Calculations on a two-dimensional crystal of IrSnS4 in P2/m (1-layer slab) with optB88-vdW (remark: doubtful: it includes the strain energy of another functional's geometry) yield a formation energy of -0.38 eV/atom. Calculations on YSc2Ir3 in P4/mmm with PET-OMat-S (machine-learned potential) yield a formation energy of -0.93 eV/atom. Calculations on BiTe2Cl4 in P-1 with rev-vdW-DF2 yield a formation energy of -0.76 eV/atom. Calculations on YbBr2 in Pbcn with LAK (remark: doubtful: it includes the strain energy of another functional's geometry) yield a formation energy of -2.54 eV/atom. With GGA-PBEsol, we obtain for In3Au6BiSb2 in Cm a formation energy of -0.08 eV/atom. With r²SCAN, we obtain for CdHg3STe3 in Amm2 a formation energy of -0.28 eV/atom. With PET-OMat-S (machine-learned potential), we obtain for YRh2GaSi in P4/nmm a formation energy of -0.98 eV/atom. Calculations on MoNiB2 in P21/m with LDA (remark: doubtful: it includes the strain energy of another functional's geometry) yield a formation energy of -0.44 eV/atom. With LAK, we obtain for CdAl4As4Se in R3m (remark: doubtful: it includes the strain energy of another functional's geometry) a formation energy of -0.61 eV/atom. With GGA-PBEsol, we obtain for Sc2PtSn in P4/mmm a formation energy of -0.91 eV/atom. Calculations on Ca4Bi4O8IBr2Cl in P1 with TM (remark: doubtful: it includes the strain energy of another functional's geometry) yield a formation energy of -2.07 eV/atom. Calculations on Rb2NaRuF6 in Fm-3m with BEEF-vdW (remark: doubtful: it includes the strain energy of another functional's geometry) yield a formation energy of -2.50 eV/atom. Calculations on Sn4Si9C in Cm with GGA-PBEsol yield a formation energy of 0.22 eV/atom. Calculations on TaWMoSe6 in Cm with r²SCAN (remark: doubtful: it includes the strain energy of another functional's geometry) yield a formation energy of -0.75 eV/atom. With r2SCAN+rVV10, we obtain for MgPt2In in I4/mmm a formation energy of -0.74 eV/atom. Calculations on MnNiSeS3 in Cm with rev-vdW-DF2 yield a formation energy of -0.48 eV/atom.